Calculated properties

When the band of the Si-H stretch of SiH bonded to Ge and two Si (one mode per cell) at the reacting site after the step Ge2H6(g) → Ge2H5* + H* (at the two atoms of one dimer (bare Si and bare Ge)) on clean Si(001)-2×1 (2.4 nm² cell) is calculated with GGA-PBEsol (remark: the product may have lower forms), the mean internuclear distance r of the bonds taking part in the stretch is 1.508 angstrom.
We ran r2SCAN+rVV10 on Bi/Li-substituted CaTiO3 in the perovskite structure (1 Ca-site Bi and 1 Ca-site Li per 8 f.u.) (most stable of the arrangements considered, mechanically free, symmetry Pm, pseudocubic a, b, c from shortest to longest) (remark: not checked against measurements; the perovskite cell's tilts and polarity may come from its cation order; includes local shifts around the defects) and found that its site-averaged Ti polar displacement δ_a is 0.000 angstrom, its b component of the average Ti polar displacement is 0.051 angstrom and its mean Ti polar displacement ⟨u_c⟩ is 0.108 angstrom.
When the etch step CH2F2(g) → CH2F (on 1 N) + F (on 1 Si), with the surface's N-Si parted (CH2F2 breaking its C-F bond) on clean β-Si3N4(10-10) surface (1.32 nm² supercell) is calculated with r2SCAN+rVV10, the vacuum-referenced highest occupied eigenvalue of the slab prior to the step is -5.13 eV, the E_LUMO (slab, before reaction, vs. vacuum) is -3.27 eV and the dipole change Δμ per cell along the outward surface normal (TS minus starting surface) is 0.60 e Å.
We ran HSE06 on the (Sn_{Hf}–H_{i}) defect complex in m-HfO2 (total magnetization (μB): 1 for q = 0, 0 for q = -1, metastable minimum for q = -1) (remark: one charge is never the lowest (negative U); the host also self-traps holes; such barriers missed their lab check, and real ones can be far lower) and found that its classical thermal barrier for hole capture from the 1D configuration-coordinate model, starting charge state -1 is 2.00 eV and its ΔE_b for h⁺ capture (Marcus), initial charge state -1 is 1.75 eV.
We ran PBE0-D3(BJ)//ωB97X-D3(BJ) on the bimolecular gas-phase addition step H2S + RuOF4 → Ru(OH)(SH)F4 (remark: not checked against measurements; spin-contaminated; a far lower saddle may exist) and found that its activation enthalpy at 298 K relative to the separated reactants on the triplet surface is 62.6 kJ mol⁻¹.
When the (P_{C}–C_{i}) defect complex in 4H-SiC (#186) (at the h site of C, total magnetic moment 0 μ_B for q = +1 and 1 μ_B for q = 0) is calculated with HSE06 (remark: may be a broken-symmetry spin state; it has rearranged away from the named sites; other motions may carry the capture; such barriers missed their lab check, and real ones can be far lower), the activation barrier for capture of an electron at charge +1, Marcus model is 0.00 eV.
When the reaction AlH(N(CH3)2)2* → AlH(N(CH3)2)* + N(CH3)2* on Al/Cu-terminated θ-CuAl2(101) is calculated with harmonic transition-state theory on r2SCAN+rVV10//rev-vdW-DF2 (remark: the same calculation in rev-vdW-DF2 missed its lab check on barriers), the log10(k_f/s⁻¹) at 200 °C is 8.7, the log10(k_f/s⁻¹) at 300 °C is 9.6, the log10(k_f/s⁻¹) at 400 °C is 10.3, the log10 of the backward rate constant in site⁻¹ s⁻¹ at 300 °C and unit coverages is 9.0 and the log10 of the reaction probability per gas-surface collision at 300 °C is 0.0.
When Y on Sn's site next to interstitial H in alpha-SnO (P4/nmm) (charge 0, atom: Y with 1 H at 2.06 Å and 4 O at 2.22 to 2.23 Å, part of the defect) is calculated with r2SCAN ΔSCF (remark: such values missed their lab check, which had only other elements), the initial-state term of ΔE_B(Y 3d) (reference: Y on the Sn site, defect charge +1) is -0.93 eV.
When CH adlayer on Al-terminated Ni2Al3(10-11) (1.21 nm² surface supercell) is calculated with rev-vdW-DF2 (remark: lies above a mixture of thinner and denser layers in rev-vdW-DF2), the work function at a coverage of 9.1 per nm² is 3.77 eV and the adsorbate Bader charge, averaged over the adlayer, at 9.1 adsorbates/nm² is -2.13 e.
When monolayer GaInS3 in the α-In2Se3 structure with atomic sequence S–Ga–S–In–S from bottom to top (initialized polar with the tetrahedrally coordinated metal underneath the octahedrally coordinated one, then relaxed) is calculated with LDA (remark: not checked against measurements), the VBM relative to the vacuum level above is -6.960 eV and the conduction band edge with respect to the vacuum level above the slab is -6.081 eV.
When the band of the torsion of OH bonded to Mo (mixed with the bend of OH bonded to Mo; one mode per cell) at the reacting site after the step O-MoO2Cl* + H2O → O-MoO2(OH)* + HCl (earlier: MoO2Cl2 binds at O-H and loses Cl as HCl) on amorphous InGaZnO4 with 6.9 OH/nm² (1.2 nm² supercell) is calculated with r2SCAN+rVV10 (remark: one small patch, and a learned potential made the glass; the product may have lower forms), the relative contribution of the named vibration to the band is 42 %.
We ran optB88-vdW//rev-vdW-DF2 on CH3OH* → CH3O* + H* on Ru(0001) precovered with 5.9 O/nm² (1.02 nm² surface supercell) (remark: the same calculation in rev-vdW-DF2 missed its lab check on clean surfaces' barriers; any barrier to entering the layer is left out) and found that its transition-state energy relative to the gas-phase reactant is 0.00 eV.
We ran HSE06 on Zr_{Ge} in Ge4SeS3 (#2) (ordered alloy, 2i site coordinated by 2 S and 1 Se, average bond length 2.48 Å, elemental reservoirs) (remark: a hybrid suits this metal reservoir poorly; not checked against measurements) and found that its formation energy (E_F = E_g/2) is -1.86 eV, its defect charge state q (E_F at midgap) is 1 e, its formation energy at the VBM for charge state +2 is -3.30 eV, its formation energy at the VBM for charge state +1 is -2.68 eV and its formation energy at the VBM for charge state 0 is -1.33 eV.
We ran harmonic transition-state theory on rev-vdW-DF2 on the reaction CoCp(CO)2* → Co(CO)2* + (Cp)* on Co/Si-terminated CoSi(100) precovered with 6.4 Cl per nm² (1.56 nm² surface supercell) (remark: this method missed its lab check on clean surfaces' barriers; the surface itself rearranges; the layer rearranges into a higher form than its reference, and a lower one may exist; any barrier to entering the layer is left out; DFT didn't follow the whole path; may be too fast, as any rise to the separated fragments isn't counted) and found that its log10 of the probability of reaction per impinging gas molecule at 300 °C, provided the layer does not block it is -8.3.
When a Si vacancy with added 3 H (charge 0; spin moment 1 μB; 2.9 Å into the Si0.75Ge0.25 from the Si0.75Ge0.25/SiO2 interface at the channel's upper face; nearest its centre are H at 1.0 Å, H at 1.2 Å and H at 1.2 Å) in a stack of HfO2/SiO2 on Si0.75Ge0.25(001) strained to Si is calculated with PBEsol on HSE06 geometries (remark: atoms' shifts narrowly missed their lab check; one small model of the interface; the alloy is an ordered stand-in), the defect-induced Si 2p core-level binding energy shift (initial-state approximation, single atom at 2.5 Å from the defect centre, lower-valued of 2 groups there) is -0.32 eV, the initial-state Si 2p BE shift due to the defect for the atom with the higher of 2 distinct values 2.5 Å from its center is -0.23 eV, the defect-induced initial-state ΔE_B(Si 2p) for one atom at a distance of 2.6 Å from the defect center is -0.14 eV, the defect-induced initial-state ΔE_B(Si 2p) for one atom at a distance of 2.7 Å from the defect center is -0.30 eV, the defect-induced Si 2p core-level binding energy shift (initial-state approximation, mean of 2 atoms at 3.8 Å from the defect centre) is 0.01 eV and the defect-induced initial-state ΔE_B(Ge 2p) for one atom at a distance of 3.8 Å from the defect center is -0.01 eV.
When Pt(111) with adsorbed Al(CH3)3 is calculated with RPBE//rev-vdW-DF2 (remark: the same calculation in rev-vdW-DF2 missed its lab check on binding energies; a bond is so stretched that an adsorbate may be little more than its pieces), the ΔG_ads (harmonic approximation, 200 °C, 10 Pa) is 0.14 eV, the ΔG_ads (harmonic approximation, 300 °C, 10 Pa) is 0.43 eV and the ΔG_ads (harmonic approximation, 400 °C, 10 Pa) is 0.72 eV.
When an O atom (bonded to 2 In and 2 Zn; 3.10 Å from the defect) at an O vacancy holding two H (charge 0; as two H on metals; the missing O was bonded to 3 In and 1 Zn; nearest metals In at 2.1 Å, In at 2.1 Å, Zn at 2.3 Å, In at 2.5 Å and Zn at 2.9 Å) in a-InGaZnO (In:Ga:Zn = 3:1:1) is calculated with HSE06 on r2SCAN geometries (remark: such values missed their lab check; a learned potential made the glass), the ¹⁷O quadrupole coupling C_Q (eQV_zz/h) is -2.53 MHz.
When an O atom (bonded to 4 Zn at 1.91 to 2.08 Å) in amorphous Ga-Zn mixed oxide with a molar Ga-to-Zn ratio of 1:2 (defect-free quenched configuration #4) is calculated with LAK on r2SCAN geometries (remark: such values missed their lab check; a learned potential made the glass), the ¹⁷O quadrupole coupling C_Q (eQV_zz/h) is -2.29 MHz.
We ran r2SCAN ΔSCF on r2SCAN+rVV10 geometries on an O atom (in C4H8O; bonded to C, and to Si of the surface) of reacted butanal (turned into C5H11O (with CH3 from the slab, on Si)) on a-SiO2 carrying 2.1 trimethylsilyloxy groups and 2.1 OH per square nanometre (coverage = 0.69/nm2) (remark: not checked against measurements; one small patch, and a learned potential made the glass; the surface is metastable, as it has a lower form; other products may be lower) and found that its core-level O 1s binding-energy shift (relative to O bonded to C in gaseous butanal) is -1.66 eV, its initial-state part of the O 1s shift (relative to O bonded to C in gaseous butanal) is -0.47 eV and its final-state (screening) part of the O 1s shift (relative to O bonded to C in gaseous butanal) is -1.19 eV.
When adsorbed SiC(CH3)(CHC(CH3)(O))(O) on the (100) surface of rhodium is calculated with optB88-vdW//rev-vdW-DF2 (remark: the same calculation in rev-vdW-DF2 missed its lab check), the reaction energy of formation from gaseous CH4, H2O, SiH4 and H2 is 2.97 eV.
We ran DD-r2SCAN on Os_{Ga} in GaAs (lowest-energy configuration for each charge state) (remark: the spin is unsure) and found that its acceptor level (0/-1) above E_v is 1.22 eV, its pressure coefficient of the energy separation from the VBM up to the (0/-1) level is 8 meV/GPa and its pressure dependence of the (0/-1) level depth below E_C, d(E_C − E_T)/dP is 106 meV/GPa.
When (Mg, Mo) co-doped monoclinic ZrO2 (P21/c) with 3.12% Mg and 3.12% Mo on the cation sites (fully relaxed, single Zr30MgMoO64 SQS) is calculated with r2SCAN+rVV10, the average Bader charge per Mo atom is 2.85 e.
When a C atom (in C2H5Al; bonded to 3 H and C) of reacted AlEt3 (split into C2H5Al (on Pd) and 2 × C2H5 (on Pd)) on adsorbate-free Pd(111) (coverage = 0.95/nm2) is calculated with r2SCAN on r2SCAN+rVV10 geometries (remark: other products may be lower), the atoms-in-molecules (AIM) charge on C in the ground state is -0.01 e.
We ran PBEsol ΔSCF on r2SCAN+rVV10 geometries on an Al atom (in C2H6Al; bonded to 2 C, and to 2 P of the surface) of the adsorbed product of the step AlMe3 → AlMe2* + Me* on bare InP(110) (coverage 0.68 per nm²) (remark: not checked against measurements; the product may have lower forms) and found that its Al 2p3/2 BE shift from Al bound to 3 C in gas-phase TMA is -1.44 eV.
We ran r2SCAN-D4/SMD//B3LYP-D4 on NH3-assisted hydrolysis of the Si–O bond in the SiO2 cluster model Si(OSiH3)3-OSiH3 in aqueous solution (associative attack at 1 molar etchant, with 3 more water molecules included explicitly) (remark: this method missed its lab check) and found that its ΔG‡ at 25 °C (maximum rise in G from the reactants or any prior minimum) is 67.5 kJ mol⁻¹ and its decadic logarithm of the Eyring–Polanyi rate per bond in s⁻¹ at 25 °C with etchant at 1 mol dm⁻³ is 1.0.
When a (100) superlattice of anatase TiO2 and SiO2 (3 and 1 cation planes in turn, stress-free, space group Pmma) is calculated with GGA-PBEsol (remark: not checked against measurements), the wavenumber of the lowest-lying optic mode at the Brillouin-zone centre (48-atom cell, no LO–TO splitting) is 65 cm-1 and the max. optical phonon freq. at Γ (48-atom cell, no NAC) is 855 cm-1.
When the (F_{O}–F_{O}) defect complex in α-quartz GeO2 (charge -1, spin 1/2, about C1 symmetry, nucleus: O with 2 Ge at 1.72 to 1.82 Å, 1.82 Å from the atom with the most spin, the higher in isotropic coupling's size of 2 such) is calculated with DD-PBE0 on HSE06 geometries (remark: this charge is never the stable one), the isotropic ¹⁷O hyperfine constant A_iso is -112 MHz, the ¹⁷O anisotropic HFCC A_aniso (A∥ = A_iso + 2A_aniso) is -7.20 MHz, the eQV_zz/h at the ¹⁷O nucleus is -7.62 MHz and the atomic spin population (Voronoi partitioning) is 0.055 electrons.
We ran r2SCAN+rVV10//rev-vdW-DF2 on Al(C2H5)Cl on Al-terminated NiAl(100) (remark: the same calculation in rev-vdW-DF2 missed its lab check) and found that its formation energy ΔE_f with respect to solid aluminum and gaseous CH4, HCl and H2 is -1.24 eV.
When one Cl atom captured by the Al monovacancy in PtAl2 (#225) (Cl coordinated by 4 Pt and 6 Al) is calculated with PBEsol on rescaled r2SCAN geometries (remark: not checked against measurements; the lowest interstitial has a host atom off its site, which may take a high barrier to reach; in the undisturbed crystal it would dissolve less, bind to vacancies much more strongly and perhaps move faster), the E_b of interstitial Cl to the vacancy (no ZPE, E_b > 0 for attraction) is 0.76 eV and the vacancy trap binding energy for the chlorine interstitial (attraction positive, r2SCAN ZPVE included) is 0.76 eV.
When the protolytic ligand substitution of MoI4(g) with CH3CH(CH3)OH(g) that produces Mo(CH3CH(CH3)O)I3(g) and releases HI(g) is calculated with transition-state theory with Eckart tunneling on ωB97M-V//ωB97X-D3(BJ) (remark: this method missed its lab check on rates), the log10 of the high-pressure-limit rate constant (cm³ molecule⁻¹ s⁻¹) at 100 °C is -16.8, the log10 of the high-pressure-limit rate constant (cm³ molecule⁻¹ s⁻¹) at 200 °C is -16.4, the log10 of the high-pressure-limit rate constant (cm³ molecule⁻¹ s⁻¹) at 300 °C is -16.1 and the log10 of the high-pressure-limit rate constant (cm³ molecule⁻¹ s⁻¹) at 400 °C is -15.9.
When a neutral Al atom on C's site in H-covered diamond(001)-2×1 (surface cell area 1.01 nm²) is calculated with RPBE//r2SCAN+rVV10 (remark: r2SCAN+rVV10 missed its lab check; includes a rearrangement of the surface), the E_seg(9→1), top layer, negative = favourable is -5.26 eV and the layer-9-to-layer-3 segregation energy, beneath-dimer-row position, negative values favour segregation is -0.67 eV.
When the gas-phase reaction W(CO)5(NMe3) → W(CO)4(NMe3) + CO is calculated with a collision-limit estimate on r2SCAN-D4//PBE0-D3(BJ) (remark: not checked against measurements), the log10 of the upper limit to the high-pressure-limit rate constant (s⁻¹) at 200 °C is -2.0, the log10 of the upper limit to the high-pressure-limit rate constant (s⁻¹) at 300 °C is 1.6 and the log10 of the upper limit to the high-pressure-limit rate constant (s⁻¹) at 400 °C is 4.0.